Calculated properties

* cristobalite-like BAsO4: DFT (PBE) formation energy per atom -1.7 eV atom⁻¹